Calculated properties

planar-constrained hexagonal h-AlN with 16.7% of the cations replaced by Zn and 16.7% by Zr, clamped to the wurtzite phase's (0001) plane at -3% biaxial strain, one quasi-random Al32Zn8Zr8N48 cell / LDA (remark: not checked against measurements) / lattice constant a: 3.104 Å / lattice constant c: 4.917 Å
polar o-ZrO₂ with 12.5% of the cations replaced by Sc and 3.12% of the O sites left vacant as compensation, (001) film at +2% biaxial strain, one quasi-random Zr28Sc4O62 cell / r2SCAN+rVV10 (remark: not checked against measurements; the polar phase is strongly distorted) / lattice constant a: 5.336 Å / lattice constant b: 5.165 Å / lattice constant c: 5.046 Å
rocksalt-structured AlN with 8.33% of its cation sites taken by In and 8.33% by La, stress-free, one quasi-random Al40In4La4N48 cell / PBEsol (remark: not checked against measurements) / lattice constant a: 4.262 Å
rutile TiO₂ with 3 Ti replaced by Sb and 1 by Li in a supercell of 16 formula units, lowest arrangement found, stress-free, space group C2, the ideal rutile cell's axes a ≤ b / r2SCAN+rVV10 (remark: not checked against measurements; the rutile cell can't hold a distortion that may lower it) / lattice constant a: 4.610 Å / lattice constant b: 4.613 Å / lattice constant c: 2.987 Å / volume per formula unit: 31.76 Å³ / largest deviation of a cell angle from 90°: 0.4 degrees
rock salt ZnO with Sn on 2.08% of the cation sites and compensating vacancies on 2.08% of the cation sites, stress-free, one quasi-random Zn46SnO48 cell / PBEsol (remark: not checked against measurements) / lattice constant a: 4.271 Å
layered hexagonal (held flat) ZnO with Na on 8.33% of the cation sites and Sc on 8.33% of the cation sites, stress-free, one quasi-random Zn40Na4Sc4O48 cell / r2SCAN (remark: not checked against measurements) / lattice constant a: 3.468 Å / lattice constant c: 4.466 Å
rocksalt Al₀.₇₅Sc₀.₂₅N co-doped with 4.17% Hf on the cation sublattice and 4.17% C on the anion sublattice, stress-free, one quasi-random Al34Sc12Hf2C2N46 cell / LDA (remark: not checked against measurements) / lattice constant a: 4.172 Å
wurtzite ZnS containing 8.33 at.% cadmium relative to total cations, stress-free, one quasi-random Zn44Cd4S48 cell / r2SCAN (remark: not checked against measurements) / lattice constant a: 3.836 Å / lattice constant c: 6.290 Å